## clean W(110) surface, reaction C2H5S* + H2 → C2H6S + H* at a full inhibitor layer of diethyl sulfide (bound by Et2S → C2H5S* + C2H5*; 2.7 per nm²), 1.48 nm² cell
r2SCAN+rVV10 results
remark: the reference surface relaxed to a lower form; the saddle covers only an earlier part of the step
d_TS(H–S) of the bond formed in the reaction: 2.87 Å
H-H distance at the transition state, for a bond that the reaction breaks: 0.76 Å
S-W interatomic distance at the TS geometry (min. of 3 bonds broken in the reaction): 2.41 Å
longest of the 3 scissile S–W bond lengths in the TS geometry: 2.47 Å
lower limit of the transition-state imaginary frequency: 340 1/cm
ZPE contribution to the energy of the transition state measured from the separated reactants: 0.08 eV